Calculated properties

monoclinic Y4RhTe3 (P2/c)
functional: r2SCAN+rVV10
computed band gap Eg: 0.00 eV

monoclinic NaSr2LaSe4 (P2/m)
functional: r2SCAN+rVV10
computed band gap Eg: 1.83 eV

triclinic C20H20N6O8Zn (P-1)
functional: HSE06
computed band gap Eg: 3.85 eV

CrAlP (I4mm)
functional: HSE06
computed band gap Eg: 0.59 eV

monoclinic Na2AcPuO6 (P2_1/c)
functional: HSE06
computed band gap Eg: 3.31 eV

FrCaI3 (P63/mmc)
functional: HSE06
computed band gap Eg: 4.35 eV

orthorhombic Ba2CdP2 (Cmc2_1)
functional: r2SCAN+rVV10
computed band gap Eg: 1.03 eV

rhombohedral K4Na3AgCl8 (R-3m)
functional: HSE06
computed band gap Eg: 5.00 eV

SmTb(PO4)2 (I-4m2)
functional: r2SCAN
remark: 4f levels left out
computed band gap Eg: 6.53 eV

AlTe (P63/mmc)
functional: GW (G0W0@r2SCAN)
computed band gap Eg: 1.94 eV

triclinic C10H11NO2S (P-1)
functional: HSE06
computed band gap Eg: 4.53 eV

tetragonal TiRuRh6 (P4/mmm)
functional: HSE06
computed band gap Eg: 0.00 eV

orthorhombic NbVMn2 (Pmma)
functional: r2SCAN
computed band gap Eg: 0.00 eV

NiCO3 (Pnma)
functional: HSE06
computed band gap Eg: 5.04 eV

orthorhombic Sr2CuTeS5 (Cmc2_1)
functional: HSE06
computed band gap Eg: 0.96 eV

tetragonal MgHgS2 (I-42d)
functional: HSE06
computed band gap Eg: 2.26 eV